First-principles data

DD-PBE0 on HSE06 geometries run on wurtzite AlN [P6₃mc], Hf-on-Al substitution neighboring a Ca-on-Al substitution, charge -1, spin 1/2, about C1 symmetry, nucleus: Hf with 5 N at 2.01 to 2.89 Å, part of the defect and with the most spin finished: net spin on the atom (in its Voronoi cell) = 0.309 electrons
r2SCAN on HSE06 geometries run on 4H-SiC, vanadium-on-Si substitution neighboring a Ga-on-Si substitution, 4H polytype, charge -1, spin 1/2, on the hexagonal site of Si and the quasi-cubic site of Si, about Cs symmetry, nucleus: C with 3 Si at 1.86 to 1.88 Å and 1 V at 1.98 Å, 1.98 Å from the atom with the most spin finished: net spin on the atom (in its Voronoi cell) = -0.006 electrons